Q: What does r2SCAN with HSE06 band edges give for a C<sub>Hf</sub> center in monoclinic HfO<sub>2</sub> (remark: the host's gap may be too narrow; the carriers probably lie mostly on the host's atoms)?
A: The (0/2−) defect level above the top of the valence band is 4.15 eV and the (0/2−) defect level below the bottom of the conduction band is 1.54 eV.